Simulation summary

## RhCu4Au3 (I4/mmm)
DFT (r2SCAN) results
nearest neighbours (Cu–Au): 2.62 Å
nearest neighbours (Rh–Cu): 2.62 Å

## Cr₃GeV₂ (P6₃/mmc, hexagonal)
DFT (r2SCAN) results
nearest neighbours (Cr–Cr): 2.23 Å
nearest neighbours (Cr–Ge): 2.44 Å
nearest neighbours (V–Ge): 2.76 Å

## rubidium acetylide (Pnma, orthorhombic)
DFT (r2SCAN) results
nearest neighbours (C–C): 1.26 Å
nearest neighbours (Rb–C): 3.11 Å

## Ir₃Mg₂P (R3̄m, rhombohedral)
DFT (r2SCAN) results
nearest neighbours (Ir–P): 2.39 Å
nearest neighbours (Mg–Mg): 2.73 Å

## La2MgPd3Si4 (P-4m2)
DFT (r2SCAN) results
nearest neighbours (Pd–Si): 2.45 Å
nearest neighbours (Mg–Si): 2.63 Å
nearest neighbours (La–Si): 3.24 Å

## Ga₂I₆NaSc (R3, rhombohedral)
r2SCAN+rVV10 results
nearest neighbours (Sc–I): 2.87 Å
nearest neighbours (Na–I): 3.12 Å
nearest neighbours (Ga–I): 3.22 Å

## GeYZn₁₁ (C2/m, monoclinic)
DFT (r2SCAN) results
nearest neighbours (Zn–Zn): 2.50 Å
nearest neighbours (Zn–Ge): 2.62 Å
nearest neighbours (Y–Zn): 3.13 Å

## K₂Li₂Se₄Ti (I4̄2m, tetragonal)
r2SCAN+rVV10 results
nearest neighbours (Ti–Se): 2.37 Å
nearest neighbours (Li–Se): 2.64 Å
nearest neighbours (K–Se): 3.13 Å

## Y2VRu5Si2 (P4/mbm)
DFT (r2SCAN) results
nearest neighbours (Ru–Si): 2.39 Å
nearest neighbours (V–Ru): 2.65 Å
nearest neighbours (Y–Si): 2.80 Å

## CuGe₂Mg₂ (C2/m, monoclinic)
DFT (r2SCAN) results
nearest neighbours (Cu–Ge): 2.39 Å
nearest neighbours (Mg–Ge): 2.80 Å

## InPd₅Se₂ (I4/mmm, tetragonal)
r2SCAN+rVV10 results
nearest neighbours (Pd–Se): 2.48 Å
nearest neighbours (Pd–In): 2.82 Å

## C11H14N2O4 (P-1)
r2SCAN+rVV10 results
nearest neighbours (H–O): 0.99 Å
nearest neighbours (C–H): 1.08 Å
nearest neighbours (O–N): 1.22 Å
nearest neighbours (C–N): 1.28 Å
nearest neighbours (C–O): 1.33 Å
nearest neighbours (C–C): 1.38 Å

## Al₄ScW₂ (I4/mmm, tetragonal)
DFT (r2SCAN) results
nearest neighbours (Al–Al): 2.59 Å
nearest neighbours (W–W): 2.64 Å
nearest neighbours (Sc–Al): 2.84 Å

## Ga₃RbS₅ (P2₁/c, monoclinic)
r2SCAN+rVV10 results
nearest neighbours (Ga–S): 2.22 Å
nearest neighbours (Rb–S): 3.38 Å

## NaAg2ScBr6 (R3)
r2SCAN+rVV10 results
nearest neighbours (Sc–Br): 2.66 Å
nearest neighbours (Ag–Br): 2.77 Å
nearest neighbours (Na–Br): 2.86 Å

## BiGa₂IrO₈ (Cmmm, orthorhombic)
DFT (r2SCAN) results
nearest neighbours (Ir–O): 1.94 Å
nearest neighbours (Ga–O): 1.98 Å
nearest neighbours (Bi–O): 2.07 Å

## Cr₃Cu₂MnS₈ (Pmna, orthorhombic)
DFT (r2SCAN) results
nearest neighbours (Cu–S): 2.25 Å
nearest neighbours (Mn–S): 2.36 Å
nearest neighbours (Cr–S): 2.39 Å

## BaGa₂Sn₆ (P4/mmm, tetragonal)
DFT (r2SCAN) results
nearest neighbours (Ga–Ga): 2.55 Å
nearest neighbours (Ga–Sn): 2.91 Å
nearest neighbours (Sn–Sn): 3.36 Å
nearest neighbours (Ba–Ga): 3.65 Å

## Cl₇Cu₁₀O₁₆Pb₂Se₄ (Cm, monoclinic)
r2SCAN+rVV10 results
nearest neighbours (Se–O): 1.69 Å
nearest neighbours (Cu–O): 1.86 Å
nearest neighbours (Cu–Cl): 2.09 Å
nearest neighbours (Pb–O): 2.40 Å

## niobium dioxyfluoride (Amm2, orthorhombic)
DFT (r2SCAN) results
nearest neighbours (Nb–O): 1.80 Å
nearest neighbours (Nb–F): 1.99 Å

## C₂Ga₂NbV₃ (P3m1, trigonal)
DFT (r2SCAN) results
nearest neighbours (V–C): 2.01 Å
nearest neighbours (Nb–C): 2.18 Å
nearest neighbours (V–Ga): 2.70 Å

## Ba2W2N5 (C2/m)
DFT (r2SCAN) results
nearest neighbours (W–N): 1.78 Å
nearest neighbours (Ba–N): 2.69 Å

## Nb2As (Pnma)
DFT (r2SCAN) results
nearest neighbours (Nb–As): 2.57 Å

## Y3Ni3Si (C2/m)
DFT (r2SCAN) results
nearest neighbours (Ni–Si): 2.27 Å
nearest neighbours (Ni–Ni): 2.45 Å
nearest neighbours (Y–Ni): 2.84 Å